| compound | symmetry | theory | Si–N distance to the 4 nearest N neighbors [Å] | force constant k of the Si–N stretch (4 nearest N atoms) [eV/Å²] |
|---|---|---|---|---|
| β-Si3N4 | P63/m | HSE | 1.73 | 16.1 |